Simulation summary

rhombohedral Cr3NbS8 [No. 166]; r²SCAN; ħω_p: 1.45 eV; Fermi-surface rms average of vF: 1.60 ×10⁵ m/s; bulk resistivity × electron mean free path: 43.5 ×10⁻¹⁶ Ω m²; minimum plasma energy ħω_p: 1.41 eV; highest plasma frequency ωp in any direction: 1.47 eV; resistivity–mean free path product along the best axis: 40.4 ×10⁻¹⁶ Ω m²
tetragonal ordered BaAg2Sn1.5Ge0.5 [No. 115]; r²SCAN; ħω_p: 4.56 eV; Fermi-surface rms average of vF: 6.71 ×10⁵ m/s; bulk resistivity × electron mean free path: 16.4 ×10⁻¹⁶ Ω m²; minimum plasma energy ħω_p: 3.28 eV; highest plasma frequency ωp in any direction: 5.09 eV; resistivity–mean free path product along the best axis: 13.2 ×10⁻¹⁶ Ω m²
orthorhombic Zr2GaP [No. 63]; r²SCAN; ħω_p: 3.42 eV; Fermi-surface rms average of vF: 4.71 ×10⁵ m/s; bulk resistivity × electron mean free path: 21.7 ×10⁻¹⁶ Ω m²; minimum plasma energy ħω_p: 3.07 eV; highest plasma frequency ωp in any direction: 3.92 eV; resistivity–mean free path product along the best axis: 16.7 ×10⁻¹⁶ Ω m²
tetragonal LaRh2Al2 [No. 129]; r²SCAN; ħω_p: 3.75 eV; Fermi-surface rms average of vF: 4.79 ×10⁵ m/s; bulk resistivity × electron mean free path: 17.3 ×10⁻¹⁶ Ω m²; minimum plasma energy ħω_p: 2.94 eV; highest plasma frequency ωp in any direction: 4.10 eV; resistivity–mean free path product along the best axis: 14.4 ×10⁻¹⁶ Ω m²